According to DFT (PBEsol), FeNiPdPt (#10) (uniaxial strain ε = +1.5% along [100]) has a magnetic moment of 1.1 μB per atom. At the DFT (PBE) level, EuMnO₂ (#166) (+1% equibiaxial strain in (0001)) (remark: not the ground state) shows a magnetic moment of 2.9 μB per atom.